| Crystal | System | Theory | Remark | Result |
|---|---|---|---|---|
| amorphous In-Zn-O with In:Zn = 5:1 | O atom (of a hydroxyl; neighbours Zn at 2.01 Å (which has 4 O), In at 2.17 Å (5 O); H at 0.968 Å; 0.97 Å from the defect) at interstitial H (charge +1; as a hydroxyl; nearest metals Zn at 2.4 Å, In at 2.7 Å, In at 2.8 Å, In at 3.0 Å and In at 3.5 Å), broadening = 1 eV, energy calibrated to expt. ZnO peak | r2SCAN with a full core hole | not checked against measurements; a learned potential made the glass | absolute height of the 1st of 2 peaks in the oxygen K-edge absorption spectrum 1.36 Mb; cross section at the 2nd of 2 maxima in the O K-edge NEXAFS 0.45 Mb |
| homogeneous gas-phase addition reaction W((CH$_{3}$)$_{3}$CN)2(N(CH$_{3}$)$_{2}$)2 + H$_{2}$O → W((CH$_{3}$)$_{3}$CNH)((CH$_{3}$)$_{3}$CN)(N(CH$_{3}$)$_{2}$)2(OH) | - | transition-state theory with Eckart tunneling on r2SCAN-D4//ωB97X-D3(BJ) | not checked against measurements; may be far slower at low pressure | log10 of the high-pressure-limit rate constant (cm³ molecule⁻¹ s⁻¹) at 100 °C -17.9; log10 of the high-pressure-limit rate constant (cm³ molecule⁻¹ s⁻¹) at 200 °C -17.3; log10 of the high-pressure-limit rate constant (cm³ molecule⁻¹ s⁻¹) at 300 °C -16.8; log10 of the high-pressure-limit rate constant (cm³ molecule⁻¹ s⁻¹) at 400 °C -16.3 |
| SiH3 adsorbed on Si-terminated PtSi(011) (axes b < a < c) precovered with 6.3 Cl per nm² | 1.58 nm² cell | rev-vdW-DF2 | the surface itself rearranges | shortest Si–Pt bond length between adsorbate and surface 2.46 Å; maximum Si-H bond length within the adsorbate 1.49 Å |
| amorphous Ga-Zn oxide (Ga:Zn = 1:5) | O atom (bonded to 2 Ga and 2 Zn; to 2 Ga and 1 Zn without the defect; 3.54 Å from the defect) at interstitial H (charge -1; as a hydroxyl; nearest metals Zn at 2.4 Å, Zn at 2.6 Å, Zn at 2.7 Å, Zn at 2.7 Å and Zn at 2.7 Å) | HSE06 on r2SCAN geometries | such values missed their lab check; a learned potential made the glass; metals trap two of the electrons, and in HSE06 such forms are almost never as stable as charge +1; includes a lasting rearrangement of the glass | ¹⁷O C_Q 3.56 MHz |